DFT results

formula & case & functional & remark & O 1s BE shift (initial state only) vs. mean O BE of the defect-free film [eV] & O 1s binding energy shift in the initial-state approximation, relative to the same atom without the defect [eV] \\
\hline
amorphous InGaZnO$_4$ (a-InGaZnO$_4$) & O atom (of a hydroxyl; neighbours Zn at 1.94 Å (which has 4 O), Zn at 1.95 Å (4 O), In at 2.56 Å (4 O); H at 0.995 Å; 1.0 Å from the defect) at interstitial H (charge -1; as a hydroxyl; nearest metals Zn at 2.4 Å, Zn at 2.4 Å, Zn at 2.4 Å, Zn at 2.9 Å and Zn at 3.0 Å) & r²SCAN & not checked against measurements; a learned potential made the glass; metals trap two of the electrons, and in HSE06 such forms are almost never as stable as charge +1; includes a lasting rearrangement of the glass; without the cell's charged background, about 0.2 eV higher per unit of positive charge; with the core hole its sign may differ & 0.44 & 0.57 \\